Calculated properties

Calculations on Pb₂SnSSe₂ [#164] with r2SCAN (remark: doubtful: the gap is so narrow that the bands may be inverted) yield a conduction-band effective mass of 0.12 m_e.